Computed values

r2SCAN+rVV10 predicts that Mg$_{3}$TiO$_{2}$N$_{2}$ (space group Fmm2) has an E$_{f}$ of -2.23 eV/atom.

DFT (r2SCAN) predicts that FePSe (space group P21212) has a total magnetic moment per atom of 0.00 μB per atom.